unsupported 4-cation-layer (101) slab cleaved from ferroelectric o-Hf₀.₅Zr₀.₅O₂ (Pca21), polarization along the c axis, alternating Hf/Zr layers, OH⁻ added to the positive side and H⁺ to the negative side, 1 of each per 37 Å² surface cell | HSE06 on r2SCAN+rVV10 geometries (remark: not checked against measurements; the bare film is only metastable; sensitive to the arrangement of H) | IP − IP_bare (each from the bulk valence band edge and averaged over both faces) 0.08 eV
unsupported 8-cation-layer (101) slab cleaved from ferroelectric o-ZrO₂ (Pca21), polar axis [001], HF-covered surfaces (1 HF/37 Å² each) | r2SCAN+rVV10 (remark: not checked against measurements; the bare film is only metastable; it may have no barrier to the lower form; sensitive to the arrangement of H; only metastable) | IP − IP_bare (each from the bulk valence band edge and averaged over both faces) 0.92 eV